At the LAK on r²SCAN geometries level, an O atom (bonded to 2 In and 1 Ga; 3.12 Å from the defect) at an O vacancy (charge +2; the missing O was bonded to 1 In, 1 Ga and 1 Zn; nearest metals Ga at 2.0 Å, Zn at 2.1 Å, In at 2.3 Å, Ga at 2.6 Å and Ga at 3.3 Å) in low-density a-InGaZnO4 model with ρ = 5.53 g·cm⁻³ (remark: such values missed their lab check; a learned potential made the glass; includes a lasting rearrangement of the glass) shows a ¹⁷O quadrupolar coupling constant C_Q of 4.95 MHz.